Calculated properties

A (001)-oriented surface of FeSi-type RuSi (P2_13) (11.8-Å-thick slab) was studied in DFT-PBE, where its specific surface energy equals 2.11 J m⁻².